First-principles data

Compound; Symmetry; Method; Magnetic moment [μB per atom]
AuNiF6 (gold nickel fluoride); P-3; HSE06; 0.12